With r2SCAN+D3(BJ), we obtain for Zr2SSe2Te (P3m1) (remark: without LO-TO splitting) a highest phonon wavenumber at q = 0 (without LO–TO splitting) of 305 cm-1.